Computed values

According to r²SCAN, an O vacancy near the interface of SiO2 on Si3N4 (model 2) (z = 4.2 Å into a-SiO2 (z = 0 at interface 1), bonding neighbors: 2 Si) (remark: one site in one model; shallow levels aren't counted) has a thermodynamically stable charge state for all Fermi levels in the gap of amorphous Si3N4 of 0.00 e.